DFT-r2SCAN gives Bi on Si's site next to Se on Si's site in diamond cubic Si (Fd-3m) a (+/0) donor level above the valence band of 0.66 eV.

r2SCAN with HSE06 band edges predicts that Cr on Mg's site in Mg2TaN3 (C2/m) (site 2d at 0 0.5 0.5) (remark: further charges may be stable) has a (4+/3+) transition level above the valence band of 0.22 eV, a (4+/3+) transition level below the conduction band of 1.91 eV, a (3+/2+) triple donor level above the valence band of 0.37 eV, a (3+/2+) triple donor level below the conduction band of 1.76 eV, a (2+/+) double donor level above the valence band of 0.47 eV and a (2+/+) double donor level below the conduction band of 1.66 eV.

DFT-HSE06 gives a sulfur interstitial in ordered Hg₀.₅Zn₀.₅S (P4̄m2) a (2+/+) double donor level above the valence band of 0.09 eV, a (2+/+) double donor level below the conduction band of 1.44 eV, a (+/0) donor level above the valence band of 0.70 eV and a (+/0) donor level below the conduction band of 0.84 eV.

PBE0 predicts that Cu on Zn's site next to a vacancy of O in wurtzite ZnO (P63mc) has a (2+/+) double donor level above the valence band of 1.96 eV and a (+/−) transition level above the valence band of 2.31 eV.

DFT-HSE06 gives a zinc interstitial in RbZn₂(HPO₄)(PO₄) (P1̄) (remark: further charges may be stable) a (2+/0) transition level above the valence band of 2.99 eV and a (2+/0) transition level below the conduction band of 2.97 eV.

DFT-HSE06 gives fluorine at the sulfur position in 10H-ZnS (P6₃mc) (site 2b at 1/3 2/3 0.18) a (+/−) transition level above the valence band of 2.68 eV and a (+/−) transition level below the conduction band of 0.70 eV.

r2SCAN+rVV10 with HSE06 band edges predicts that lithium at the magnesium position in MgGeTe₂ (R3̄m) (remark: Its formation energy is below zero at every Fermi level, so either the crystal takes up this defect in bulk, or a competing phase that would limit it isn't listed) has a (0/−) acceptor level above the valence band of 0.00 eV and a (0/−) acceptor level below the conduction band of 0.63 eV.

DFT-r2SCAN gives Zn on Sn's site next to Zn on Sn's site in rutile SnO2 (P42/mnm) (remark: the host may rearrange around Zn_Sn–Zn_Sn(0); the host may rearrange around Zn_Sn–Zn_Sn(-1)) a (0/−) acceptor level above the valence band of 0.27 eV.

DFT-HSE06 gives hydrogen at an interstitial site in Ag₂MgSiSe₃S (Cm) a (+/−) transition level above the valence band of 1.21 eV and a (+/−) transition level below the conduction band of 0.69 eV.

r2SCAN+rVV10 with HSE06 band edges gives Mg vacancy in chalcopyrite MgSnAs2 (I-42d) (remark: further charges may be stable) a (2+/+) double donor level above the valence band of 0.31 eV, a (2+/+) double donor level below the conduction band of 0.99 eV, a (+/0) donor level above the valence band of 0.45 eV, a (+/0) donor level below the conduction band of 0.85 eV, a (0/2−) transition level above the valence band of 0.51 eV and a (0/2−) transition level below the conduction band of 0.79 eV.

r2SCAN with HSE06 band edges gives an oxygen vacancy in tetragonal LaOF (P4/nmm) (remark: further charges may be stable) a (2+/+) double donor level above the valence band of 3.56 eV, a (2+/+) double donor level below the conduction band of 2.80 eV, a (+/0) donor level above the valence band of 4.71 eV, a (+/0) donor level below the conduction band of 1.65 eV, a (0/−) acceptor level above the valence band of 5.47 eV and a (0/−) acceptor level below the conduction band of 0.89 eV.

DD-RSH-CAM gives silicon at the nitrogen position in CuC₃NH₄I (P1̄) a (+/0) donor level above the valence band of 0.97 eV, a (+/0) donor level below the conduction band of 2.39 eV, a (0/−) acceptor level above the valence band of 1.96 eV and a (0/−) acceptor level below the conduction band of 1.41 eV.